Simulation summary

trigonal Pt3VTe8 [P-3m1], substitutional hafnium on the platinum site (site 2 of 2), site fraction 1/9 / r²SCAN+D3(BJ) / substitution energy: -0.35 eV
triclinic VZrHfTe4Se2 [P1] / r²SCAN+D3(BJ) / energy of formation: -0.95 eV/atom
La8P3NS3 [R-3m] / r²SCAN / volume: 27.4 Å³/atom
RbBeCl3 [Cmc21], neutral H interstitial, 30-atom cell, from the pure elements / HSE (remark: doubtful: it includes the strain energy of another functional's geometry) / defect formation energy: 2.45 eV
cubic CdLi2Ge (110) [Fm-3m], 4.5 Å thick film / r²SCAN / surface energy: 0.50 J/m2
VNi6Si [P4/mmm] / GGA-PBEsol / bulk modulus: 241 GPa
MgCdZnS3 [Cm], neutral Mg-on-Cd antisite, 36-atom cell / HSE / calculated widest gap near the Fermi level: 3.247 eV / calculated gap between filled and empty levels: 3.247 eV
HfNbMn2 [P4/mmm], (110) surface, 4.3 Å film / HSE / calculated band gap: 0.00 eV
hexagonal VZr2C [P63/mmc] / GGA-PBEsol / volume: 15.9 Å³/atom
orthorhombic Sn3Cu2Ag2Pd5 [Imm2] / GGA-PBEsol / density of states within about 0.4 eV of the Fermi level: 0.385 states/eV per atom
tetragonal SnSr2Sb2 (100) [P4/mbm], 4.1 Å thick film / MS-B86bl / work function: 3.56 eV
monoclinic CdCs2AsH (100) [P21/m], 14.5 Å thick film / GGA-PBEsol / surface energy: 0.10 J/m2
hexagonal Al9Ni2Sr [P6/mmm], neutral aluminum vacancy (10-fold site), 24-atom supercell, referenced to the pure elements / PET-OMat-S (machine-learned potential) / defect formation energy: 1.08 eV
Sn2AgPd, film, in (11-20) orientation,, ca. 10 Å thick, outermost tin exchanged for bismuth / r²SCAN / density of states within about 0.2 eV of the Fermi level: 0.390 states/eV per atom
Ti4IrRh [P4/mmm], (110) surface, 8.6 Å film / HSE / density of states within about 0.2 eV of the Fermi level: 0.673 states/eV per atom
Pb2SnSTe2 [P-3m1] / DFT-LDA (remark: doubtful: the gap is so narrow that the bands may be inverted) / mean electron mass: 0.12 m_e